Calculated properties

According to r2SCAN+rVV10, orthorhombic GeTeSe (Pmm2, No. 25) has a colour CIELAB (L*) of 63, a colour CIELAB (a*) of 0.00, a colour CIELAB (b*) of 0.00 and a colour CIELAB (C*) of 0.00.
According to r2SCAN+rVV10, tetragonal Ga$_2$GeSb (I$\bar{4}$2d, No. 122) has a colour CIELAB (L*) of 56, a colour CIELAB (a*) of -5, a colour CIELAB (b*) of -9 and a colour CIELAB (C*) of 10.